{"formula": "Al4AgCo3", "sg": "P4/mmm, tetragonal", "case": "at 1.5 GPa", "xc": "AM05", "density of states within about 0.2 eV of the Fermi level [states/eV per atom]": 0.495}
{"formula": "Ir2NpSi2", "sg": "P4/nmm, tetragonal", "case": "+0.75% uniaxial strain along [001]", "xc": "vdW-DF-cx", "remark": "not the ground state", "density of states within about 0.2 eV of the Fermi level [states/eV per atom]": 1.739, "spin polarisation near the Fermi level [%]": 72.20, "largest spin moment on one atom [μB]": 3.375}
{"formula": "PtTa2S4Se2", "sg": "C2/m", "case": "+1.2% uniaxial strain along [010]", "xc": "DFT (LDA)", "density of states within about 0.2 eV of the Fermi level [states/eV per atom]": 0.147}
{"formula": "Hf5C3P2", "sg": "R-3m, rhombohedral", "xc": "DFT-PBEsol", "density of states within about 0.2 eV of the Fermi level [states/eV per atom]": 0.327}